First-principles data

## (010)-oriented monoclinic HfO<sub>2</sub> between two (001)-oriented TiN electrodes, Hf atom (bonded to 6 O at 1.98 to 2.40 Å and 1 N at 2.51 Å; 3.7 Å from the defect's centre; 2.7 Å into the monoclinic HfO2(010) from the electrode's outer plane) at Ti on Hf's site (3.3 Å into the monoclinic HfO2(010) from the electrode's outer plane) in a stack
r2SCAN ΔSCF results
remark: atoms' shifts narrowly missed their lab check; one small model of the interface; the stack has a lower, rebuilt form; includes a wider rearrangement of the stack; a final state screened by an electron from the metal, up to 1 eV under the poorly screened one; the oxide's binding energies are probably too high
E<sub>B</sub>^F(Hf 4f, solid) − E<sub>B</sub>^V(Hf 4f, HfF<sub>4</sub> gas): -7.96 eV

## GaCl<sub>3</sub> adsorbed on hydroxylated anatase TiO<sub>2</sub>(001) with 4.7 × 10¹⁴ terminal OH per cm², adsorbed as the whole molecule, 0.78 per square nanometre
r2SCAN+rVV10 results
remark: not checked against measurements; the real surface's reconstruction is left out; counts from the monomer, though the vapour can be largely dimers
binding energy to the surface (negative if bound): -1.75 eV

## N dangling bond (backed by three Ga) with O in place of the N near the interface of SiO2 on the polar faces of GaN, in the GaN, 1.0 Å away from interface 2 with SiO<sub>2</sub>, nitrogen face (000-1)
HISS results
remark: one site in one model; not checked against measurements
passivation reaction energy (negative if exothermic) exchanging atoms with O2 molecules and N2 molecules (Fermi level at mid-gap of GaN): -4.38 eV

## gas-phase negative ion formation via e⁻ + SnFBr<sub>2</sub> → SnFBr + Br⁻
B2GP-PLYP-D3(BJ)//ωB97X-D3(BJ) results
remark: not checked against measurements
thermochemical reaction threshold ΔE(0 K): -2.00 eV

## Cu (No. 225), cleavage fracture on a (111) plane decorated with Sc_Cu substitutional defects, scandium sheet concentration 4.52/nm², equivalent to 1 in every 4 primitive planar cells, neutral supercell, split at an interlayer distance of 2.06 Å
RPBE on rescaled r2SCAN geometries results
remark: not checked against measurements
change in the work of rigid separation from the pure host value, per scandium atom: -0.16 eV
ideal cleavage strength (rigid separation, estimated at the opening where the r2SCAN stress peaks): 15.8 GPa
relative change in peak traction compared with the pure crystal, estimated at the r2SCAN peak opening: -8.8 %

## NiAl (Pm-3m), free-standing 0.61 nm thick (110) film, 3 atomic layers, with 8.6 O atoms/nm² adsorbed in an ordered layer on the top face
RPBE on rescaled r2SCAN geometries results
remark: not checked against measurements
adsorption energy per O atom relative to ½ O<sub>2</sub> (negative = bound, no ZPE): -3.20 eV

## O at an interstitial site in amorphous In-Zn oxide (In:Zn = 2:1 at. ratio), at a site where it rests at charge 0 as a peroxide ion, with O bonded to Zn at 2.03 Å, In at 2.18 Å, Zn at 2.44 Å, and O bonded to Zn at 2.09 Å, In at 2.28 Å, In at 2.56 Å, Fermi level at the conduction band minimum, against ½O2
HSE06 (relaxed in HSE06) results
remark: a learned potential made the glass; not checked against measurements, and a related check on crystals missed; one site in one model
formation energy in charge state 0: 0.64 eV
formation energy in charge state -1: 0.69 eV
formation energy in charge state -2: -0.11 eV

## amorphous indium gallium zinc oxide with an atomic ratio of In:Ga:Zn = 2:2:1, O atom (bonded to 1 In and 2 Ga; 3.96 Å from the defect) at interstitial H (charge -1; as H on metal; nearest metals In at 1.7 Å, In at 3.1 Å, In at 3.2 Å, Ga at 3.4 Å and Ga at 3.5 Å)
HSE06 on r2SCAN geometries results
remark: such values missed their lab check; a learned potential made the glass; usually not the lowest form at this charge; includes a lasting rearrangement of the glass; the sign means little, as η is near 1
¹⁷O quadrupolar coupling constant C_Q: -4.37 MHz

## Mo (bcc) sigma-5 (310)[001] symmetric tilt boundary containing Ag, one solute per 0.78 nm² of GB, occupying the most loosely packed Mo site
r2SCAN results
remark: this method missed its lab check
E<sub>seg</sub> vs. substitutional solute in bulk Mo (E<sub>seg</sub> < 0: segregation favored): -0.73 eV

## the Σ5 (430)/(100)[001] asymmetric tilt grain boundary in rock-salt TiN
r2SCAN results
minimum N-N distance: 2.77 Å
min. N-Ti interatomic distance, d<sub>min</sub>: 1.94 Å
minimum Ti-Ti distance: 2.82 Å

## hydroxylated β-Ga2O3(010), with 5.8 terminal OH and 5.8 bridging OH per nm², after replacing 5.8 OH per nm² by Br, 1.37 nm² cell
RPBE//r2SCAN+rVV10 results
ΔE<sub>vac</sub> vs. the unmodified surface (referenced to the potential deep in the slab): 1.10 eV

## bare Ru(0001), band of the symmetric C-H stretch of CH3 bonded to N (4 modes per cell) at the reacting site after the step Hf(NMe2)4 → Hf(NMe2)3* + NMe2*, 1.0 nm² cell
r2SCAN+rVV10 results
remark: not checked against measurements; the product may have lower forms
IR band intensity per simulation cell (electric field along the surface normal): 32 km/mol

## HfF<sub>2</sub>(OH)<sub>4</sub>²⁻ (aq), S = 0 state in an octahedral environment
B3LYP-D4/C-PCM with no outer waters results
bond distance d(O–H) for the H with the most positive atomic charge: 0.966 Å
zero-point vibrational energy (ZPVE): 131.6 kJ/mol
CN_Hf: 6

## dissociation of adsorbed NHNH into 2 adsorbed NH on Rh(111)
RPBE//rev-vdW-DF2 results
remark: not checked against measurements
reaction energy for separately adsorbed reactants and products: -1.64 eV

## gas-phase dissociative ionization e⁻ + MoCl4(OEt) → MoCl3(OEt)⁺ + Cl + 2 e⁻
B2GP-PLYP-D3(BJ)//ωB97X-D3(BJ) results
remark: not checked against measurements
thermochemical reaction threshold ΔE(0 K): 10.28 eV

## gas-phase reaction BMe2(CF3) → BMe2 + CF3
PBE0-D3(BJ) results
length of the B-C bond to the dissociating ligand before dissociation: 1.616 Å
summed Wiberg-Mayer bond order to the departing ligand: 0.90
relaxed bond force constant k<sub>relaxed</sub> for the bond that dissociates: 326 N/m
net charge on the dissociating ligand in the undissociated reactant from Bader analysis: -0.75 e
electronic bond dissociation energy without fragment relaxation: 456 kJ/mol

## amorphous InGaO_x (In/Ga = 1/2), O vacancy (charge +1; the missing O was bonded to 3 Ga; nearest metals Ga at 1.8 Å, Ga at 2.0 Å, Ga at 2.2 Å, In at 3.3 Å and Ga at 3.4 Å)
HSE06 on r2SCAN geometries results
remark: not checked against measurements; a learned potential made the glass; this form is never the stable one in HSE06
RMS field spread σ<sub>B</sub> of the whole In, Ga and H EPR hyperfine pattern about its center of gravity: 74.5 mT
second-moment width √M<sub>2</sub> of the full In, Ga and H ESR hyperfine envelope omitting the nucleus with the largest share of M<sub>2</sub>: 36.2 mT
fractional spin participation ratio in a supercell of approximately 180 atoms: 0.039

## the aqueous cleavage of the B-N bond of B(OH)2-NHBH2 (a cluster model of boron nitride) by acid hydrolysis with H3O⁺, 3 further explicit waters, etchant at 1 mol/L, associative path
r2SCAN-D4/SMD//B3LYP-D4 results
remark: this method missed its lab check; probably too high, as the hydronium must stay beside the bond
ΔG of the reactant complex vs. separated reactants (25 °C): 28.2 kJ/mol
free energy of the B–O bond-forming transition state TS1 relative to the isolated reactants at 25 °C: 63.9 kJ/mol
Gibbs free energy at 25 °C of adduct intermediate Int1 referenced to the infinitely separated reactants: 62.3 kJ/mol
ΔG(separated reactants → TS2) at 25 °C (H transfer): 94.5 kJ/mol
ΔG of the second intermediate vs. separated reactants (adduct, 25 °C): 67.3 kJ/mol
Gibbs free energy change from the separated reactants to the product complex at 25 °C: 0.7 kJ/mol

## gaseous BH2(SMe)
PBE0-D3(BJ) results
molecular dipole moment: 1.73 D
HOMO eigenvalue: -7.85 eV
theoretical ΔE<sub>HOMO</sub>-LUMO: 6.75 eV
zero-point correction: 157.0 kJ/mol
standard entropy S° at 298 K: 285 J/(mol K)
harmonic IR peak position of the most intense band: 2592 1/cm

## methylated amorphous SiO<sub>2</sub> with 2.8 × 10¹⁴ Si-CH<sub>3</sub>/cm² and 1.4 × 10¹⁴ OH/cm² (SiOCH model), reaction O-H* + Ru(EtCp)2 → O-Ru(EtCp)* + EtCpH (Ru(EtCp)2 = bis(ethylcyclopentadienyl)ruthenium) at a full inhibitor layer of benzoic acid (bound by PhCOOH + OH* → C7H5O2* + H2O; 0.7 per nm²), 1.45 nm² periodic slab model
HSE06-D3(BJ)//r2SCAN+rVV10 results
remark: not checked against measurements; one patch of a glass that a learned potential made; the separated products may be too high; the slab may have a lower form
net reaction energy with reactants and products at infinite separation: 2.39 eV

## two-atom system of uncharged Sr and Pb in free space, lowest state found, referenced to the free atoms
scalar-relativistic r2SCAN results
remark: not checked against measurements; lacks spin-orbit coupling, which matters here
energy relative to the separated atoms at R = 1.8 Å: 14.17 eV
energy relative to the separated atoms at R = 2 Å: 6.836 eV
energy relative to the separated atoms at R = 2.2 Å: 3.029 eV
energy relative to the separated atoms at R = 2.4 Å: 0.943 eV
energy relative to the separated atoms at R = 2.6 Å: -0.474 eV
energy relative to the separated atoms at R = 2.8 Å: -1.193 eV

## the intermediate in the aqueous cleavage of the Ge-Si bond of GeF3-SiH3 (a cluster model of SiGe) by HF, 3 further explicit waters, etchant at 1 mol/L, associative path; at this point: adduct
B3LYP-D4/C-PCM results
distance between the central Ge and the leaving Si: 2.396 Å

## amorphous InGaO_x (In/Ga = 3/1), O atom (bonded to 3 In; 2.33 Å from the defect) at interstitial H (charge +1; as a hydroxyl; nearest metals In at 2.4 Å, Ga at 2.7 Å, In at 2.7 Å, In at 2.8 Å and In at 2.9 Å)
r2SCAN results
remark: such values missed their lab check; a learned potential made the glass
¹⁷O quadrupolar coupling constant C_Q: 4.58 MHz
asymmetry parameter η of the electric field gradient tensor: 0.25

## Co (No. 194), freestanding [2-1-10]-oriented nanowire, 1.27 nm in diameter,, 30-atom repeat unit
PBEsol results
remark: a lower magnetic state may have been missed
density of states at the Fermi level: 1.02 states/(eV atom)